Computed values

- rutile GeO2 (P42/mnm), interstitial Al atom, defect charge of +3: PBEsol (partly with r²SCAN force constants) + T-matrix (remark: not checked against measurements; the defect's scattering is probably a little low; a charged defect's resonance can depend on the cell's size) lowest phonon scattering resonance frequency (sharp or broad) from phase-shift analysis 3.7 THz
- Ge(100)-p(2×2) (clean, buckled dimers), F atom (bonded to W, and to Ge of the surface) of intact adsorbed WF6, areal coverage of 0.78 per square nanometer: HSE06 ΔSCF on r²SCAN+rVV10 geometries (remark: its lab check passed, but had no case like this; partly dissociated, with a bond stretched by over 18%) F 1s binding energy (referenced to the vacuum level of the adsorbate-free surface, calibrated to one measured line) 689.32 eV